Calculated properties

one In adatom at the A step of Rh(111), the step with a square microfacet by DFT (PBEsol) → first-neighbour Rh distance at the step foot 2.72 angstrom, adatom Bader charge at the step's foot 0.50 e, absolute Hirshfeld spin magnetic moment at the base of the step 0.00 μ_B